Compound & Symmetry & Functional & Result \\
\hline
ilmenite silver metaantimonate & R$\bar{3}$, #148 & r²SCAN & density 6.66 g/cm³; energy above competing phases 16 meV/atom; cohesive energy 3.89 eV/atom \\
LiLa$_4$RhO$_8$ & Cmmm, #65 & r²SCAN & density 6.42 g/cm³; energy above competing phases 17 meV/atom; cohesive energy 6.27 eV/atom \\
Ba$_2$Rh$_3$ & Cmce, #64 & r²SCAN & density 7.94 g/cm³; energy above competing phases -22 meV/atom; cohesive energy 4.28 eV/atom; states at Fermi level 0.58 per eV per atom \\
Cd$_2$ZnO$_3$ & Imm2, #44 & r²SCAN & density 6.40 g/cm³; energy above competing phases 77 meV/atom; cohesive energy 3.33 eV/atom \\
LaPd$_3$Si$_2$ & C2/m, #12 & r²SCAN & density 8.05 g/cm³; energy above competing phases 7 meV/atom; cohesive energy 5.16 eV/atom; states at Fermi level 0.44 per eV per atom \\
PtSi$_{15}$C$_{16}$ & I$\bar{4}$2m, #121 & r²SCAN & density 3.98 g/cm³; energy above competing phases 169 meV/atom; cohesive energy 6.31 eV/atom \\
La$_2$PtCu$_3$ & Fmmm, #69 & r²SCAN & density 8.71 g/cm³; energy above competing phases 26 meV/atom; cohesive energy 4.71 eV/atom; states at Fermi level 0.78 per eV per atom \\
Hg$_4$Te$_3$Se & P$\bar{4}$3m, #215 & r2SCAN+rVV10 & density 7.89 g/cm³; energy above competing phases 15 meV/atom; cohesive energy 1.82 eV/atom; states at Fermi level 0.01 per eV per atom \\